Computed values

crystal, space group, case, functional, surface energy [J/m2]
tricalcium divanadate (Ca3V2O8), "C2/m, monoclinic", (310) slab, r2SCAN, 0.7
Ca3AsP2(10-10) surface, "P-62m, hexagonal", -, r2SCAN, 1.1